Calculated properties

formula; symmetry; system; functional; result
ordered IrRh₂Al₁.₅Ga₁.₅; Pmmm, orthorhombic; uniaxial strain ε = +1.6% along [100]; r²SCAN; "unit cell dimension a 3.045 Å; b lattice parameter 5.945 Å; lattice constant c 8.938 Å; crystallographic density D_x 11.14 g/cm³; average distance from each atom to its closest neighbor 2.591 Å; shortest bond length from Al to its first coordination sphere 2.588 Å"
As4Te3; R-3m; +0.8% biaxial strain in the (0001) plane; r²SCAN; "unit cell dimension a 4.027 Å; lattice constant c 39.77 Å; crystallographic density D_x 6.087 g/cm³; average distance from each atom to its closest neighbor 2.788 Å; shortest bond length from Te to its first coordination sphere 2.822 Å; maximum first-shell bond length around tellurium 2.987 Å"